Formula  Symmetry  System  Method  Remark  Result
SrCaHf2O6  P4/mmm  at 3 GPa  PBE0  -  theoretical bandgap energy 6.01 eV
AuVC2O6  R-3  -  DFT-PBE  doubtful: it includes the strain energy of another functional's geometry  formation energy -1.18 eV/atom
ordered In0.5Ga0.5N  P-4m2, no. 115  biaxial ε_∥ = -1%, (001) plane  SevenNet-0 (machine-learned potential)  -  volume per atom 13.7 Å³/atom
In2AlN3  I-4m2, no. 119  -  MACE-MPA-0 (machine-learned potential)  -  Voigt–Reuss–Hill shear modulus 60.96 GPa; Young's modulus E in the Hill approximation 159.2 GPa; C11 233.1 GPa; C12 53.77 GPa; C13 115.9 GPa; C33 196.8 GPa